First-principles data

According to DFT (PBE), BaSrZrSnO₆ [I-4, No. 82] has a computed band gap of 3.75 eV.
According to DFT (r2SCAN), Au₄PbSnP₄ [Amm2, No. 38] ((001)-plane biaxial strain: -1.5%) has a computed band gap of 0.00 eV.
As measured, ZnSe0.5Te0.5 (alloy, F-43m) has a band gap of 2.3 eV. At the hybrid DFT (HSE06) level, Zn₂SeTe [P3m1, No. 156] shows a computed band gap of 1.67 eV.
According to HSEsol, Pb₆SSe₅ [C2/m, No. 12] has a computed band gap of 0.82 eV.
According to hybrid DFT (HSE06), GaAlAs2 [P3m1] has a computed band gap of 1.39 eV.
At the PBE+D3(BJ) level, chromium(II) bromide [C2/m, No. 12] (remark: not the ground state) shows a computed band gap of 0.18 eV.
At the DFT (PBEsol) level, Ru₂CuAl [Pmn2₁, No. 31] shows a computed band gap of 0.00 eV.
According to GFN1-xTB (tight binding), TaMo₃S₈ [P-6m2, No. 187] (uniaxial strain ε = +1.5% along [0001]) (remark: doubtful: it relaxed to a cell whose proportions differ from the given one's by over 8%) has a computed band gap of 0.00 eV.
According to GW (G0W0 from PBEsol), Mg₂TiGeO₆ [R3, No. 146] has a computed band gap of 5.45 eV.
At the hybrid DFT (HSE06) level, In₂GaAs₃ [P3m1, No. 156] ((0001) in-plane biaxial strain of +4.5%, no out-of-plane cell relaxation) shows a computed band gap of 0.25 eV.
When unstrained SnO2 (P42/mnm) is measured, the band gap is 3.6 eV (0 K). According to DFT (PBE), rutile SnO2 [P42/mnm] (+2% biaxial strain in the (001) plane, other dimensions held) has a computed band gap of 0.62 eV.
According to GW (G0W0 from PBE), Si₅Ge₃ [P-43m, No. 215] (pressure: 0.5 GPa) has a computed band gap of 0.90 eV.